Formula & Symmetry & Functional & E_form [eV per atom] \\
\hline
VMnB4 & P6mm, hexagonal & DFT (r2SCAN) & -0.54 \\
Rb2Ca(CO3)2 & R-3m, rhombohedral & DFT (r2SCAN) & -2.16 \\